Simulation summary

LDA+U run on (1 0 0) tetragonal NbVO4 surface [I-4m2, tetragonal], 5.8 Å slab finished: work function = 4.75 eV